Simulation summary

Ca₄Al₆O₁₃(100)/MgO(100)
functional: r²SCAN+rVV10
separation work: 0.759 J m-2
shortest interatomic distance across the interface: 1.83 Å
dipole-induced potential shift at the interface: -0.970 eV

P63/mcm Zr5Si3(10-10) on Pmc21 InGaN2(010) [wurtzite (10-10)]
functional: r²SCAN+rVV10
remark: this method failed a lab check: work of separation
separation work: 3.04 J m-2